Simulation summary

PBE0-D3(BJ) on r2SCAN+rVV10 geometries predicts that the reaction Si-C + HF → Si-F + H-C of one molecule with one Si-C bond in hydrogenated amorphous silicon carbonitride (SiCN:H) with 21% H (modelled as Si46N32C26H28) (at one 2.03 Å bond picked for a low transition state, with the attacked Si bonded to 2 N and 2 C, and the leaving C to 4 Si at angles of 112°, 121° and 131° to the bond) (remark: not checked against measurements; the glass is a bond-switching model; this glass's gap and easiest reactions may be those of defects) has a reactant complex energy with respect to the isolated molecule and the empty glass of -0.03 eV.

transition-state theory on ωB97M-V//r2SCAN+rVV10 gives HfCl4 adsorbed on amorphous SiO2 with 4.1 OH per nm² (1.45 nm² cell, gas at 10 Pa) (remark: not checked against measurements; one patch of a glass that a learned potential made; the slab has a lower form) a log10 θeq of the intact molecule at 250 °C, neglecting reactions of -0.6.

transition-state theory on r2SCAN+rVV10 (no better than guessing on published processes) predicts that the initial uptake of HfCl4 with no inhibitor on clean Cu(111) versus β-Si3N4(0001) with surface densities of 6.0 nm⁻² OH and 6.0 nm⁻² NH (precursor supplied at 10 Pa) (remark: this method missed its lab check on sticking probabilities; first steps on ideal surfaces, not a film's selectivity; the limits are for a further step that takes 1 s or no time; the slab has a lower form; this approach missed its lab check on selectivity; uptake on hydroxylated Si3N4 may be too low) has a lower bound of log10 of the Cu(111)-to-hydroxylated-Si3N4 uptake-rate ratio at 150 °C of -3.0, a lower bound of log10 of the Cu(111)-to-hydroxylated-Si3N4 uptake-rate ratio at 250 °C of -5.5, a lower bound of log10 of the Cu(111)-to-hydroxylated-Si3N4 uptake-rate ratio at 350 °C of -0.9, an upper limit of log10(uptake rate on Cu(111) / uptake rate on hydroxylated Si3N4) at 150 °C of 6.8, an upper limit of log10(uptake rate on Cu(111) / uptake rate on hydroxylated Si3N4) at 250 °C of 6.5 and an upper limit of log10(uptake rate on Cu(111) / uptake rate on hydroxylated Si3N4) at 350 °C of 6.2.

rev-vdW-DF2 predicts that the reaction Ir(acac)* + O* → Ir* + CH3C(O)2CHC(CH3)O* on Ir(111) (acac: acetylacetonate) (remark: this method puts whole depositions too far uphill) has a ΔE_rxn (species adsorbed separately) of 0.69 eV.

r2SCAN predicts that Sn replacing Zn, plus added H, near the interface of an amorphous Al2O3 layer on amorphous InGaZn4O7 (at a depth of 0.3 Å in amorphous InGaZn4O7 from interface 1) (remark: one site in one model; its depth differs with its charge; this method missed its lab check) has an O–H separation at charge state +3 of 0.978 angstrom, a harmonic O–H stretching wavenumber in charge state +3 of 3462 1/cm, an anharmonic O-H stretch wavenumber, charge state +3 of 3208 1/cm, a harmonic O-D bond-stretching wavenumber, charge state q = +3 of 2520 1/cm and an anharmonic O-D stretch wavenumber at charge state +3 of 2386 1/cm.

r2SCAN predicts that Ta on Ga's site in zinc-blende GaP (F-43m) (remark: this charge state isn't settled) has a closest tantalum–phosphorus distance, charge state -1 of 2.38 angstrom and an off-center displacement of Ta (charge state -1) of 0.04 angstrom.

RPBE//r2SCAN+rVV10 gives the reaction OH(surface) + HBr(g) → Br(surface) + H2O(g) on hydroxylated β-Ga2O3(010) surface (5.8 terminal OH nm⁻², 5.8 bridging OH nm⁻²) after substitution of Br for 11.6 OH nm⁻² (in-plane supercell area: 1.37 nm2) (remark: not checked against measurements; a rebuilt layer, which a real surface needn't reach) a mean reaction energy between zero coverage and this coverage of -0.13 eV and an average reaction energy from 8.7 per nm² to this coverage of 0.18 eV.

CCSD(T)//ωB97X-D3(BJ) gives the gas-phase dissociative ionization e⁻ + MeSH → SMe⁺ + H + 2 e⁻ (parent molecule: methanethiol) (remark: not checked against measurements) a 0 K thermochemical limit for the reaction of 12.88 eV.

r2SCAN+rVV10 predicts that MoCl5 adsorbed on hydroxylated monoclinic HfO2(-111), with 2.3 terminal OH, 2.3 bridging OH and 2.3 H2O per nm² (coverage 0.76 per nm², intact) (remark: not checked against measurements; partly dissociated, with a bond stretched by over 18%; a bond of the surface opens) has an adsorption energy (negative if bound) of -3.18 eV.

PBEsol predicts that disorder due to antisite defects in Al2Lu (Fd-3m, #227) (LRO parameter 0.76, ordered = 1, random = 0) has a root-mean-square displacement of atoms from their ideal lattice positions of 0.17 angstrom and a largest principal strain against the perfect crystal at equal volume (in any cell, uncertain by up to 2 points) of 0.9 %.

PBEsol at r2SCAN's lattice predicts that N on O's site next to N on O's site in InGaZnO4 (P2/m) (Ga and Zn ordered in rows, charge -1, C1 symmetry) has a mean bond length d_N–Ga over 2 bonds of the defect N that forms the shortest single N–Ga contact of 1.897 angstrom and an average N–Ga bond length (2 bonds) for the defect N atom farther from its nearest Ga of 1.898 angstrom.

r2SCAN gives sigma-9 (114)[1-10] symmetric tilt grain boundary in bcc Mo containing Nb (one segregated atom for every 0.84 nm² of boundary) (remark: this method missed its lab check) a minimum segregation energy over all sites, relative to a substitutional site in bulk Mo (negative if bound) of -0.55 eV.

CCSD(T)//ωB97X-D3(BJ) predicts that the electron-induced dipolar dissociation of gaseous SiH3(OAc) into H⁻ and SiH2(OAc)⁺ (remark: not checked against measurements) has a 0 K thermochemical limit for the reaction of 9.27 eV.

PBEsol (partly with r2SCAN force constants) + T-matrix and Boltzmann transport gives a substitutional S impurity at the N site in gallium mononitride (q = +1, without phonon-carrier scattering, orientational average) (remark: the same calculation in r2SCAN missed its lab check on dopants that give free carriers; the defect's scattering is probably a little low) a κ_lat(300 K) at a defect concentration of 1×10¹⁷ cm⁻³ of 224 W/m·K, a κph (T = 300 K, n_def = 1 × 10¹⁸ cm⁻³) of 223 W/m·K, a lattice heat conductivity for 1 × 10¹⁹ defects per cubic centimeter at 300 K of 209 W/m·K, a lattice contribution to the thermal conductivity at 300 K with 1 × 10²⁰ defects per cm³ of 150 W/m·K and a κL at 300 K with 1 × 10²¹ defects/cm³ of 72.5 W/m·K.

r2SCAN+rVV10//rev-vdW-DF2 predicts that the reaction CoCp2(g) + 2 Al(CH3)2Cl(g) + 6 H2(g) → CoAl(s) + Al(CH3)Cl2(g) + 2 CH3CHCH2(g) + 2 C2H4(g) + CH3(g) + 2 CH4(g) (remark: this method missed its lab check, putting depositions too far uphill) has a reaction energy (electronic) of -2.97 eV, a reaction free energy at 200 °C with each gas at 1 bar of -1.86 eV, a reaction free energy at 300 °C with each gas at 1 bar of -1.82 eV and a reaction free energy at 400 °C with each gas at 1 bar of -1.75 eV.

r2SCAN + T-matrix and Boltzmann transport predicts that a substitutional Zr impurity at the Si site in 4H-carborundum (4H polytype, quasi-cubic Si site, charge q = 0, defect density 1 × 10²⁰ cm⁻³, T = 300 K, within the RTA) (remark: this method missed its lab check) has a frequency below which phonons carry 50% of the heat of 2.6 THz and a phonon mean free path at 50% cumulative thermal conductivity of 1300 nm.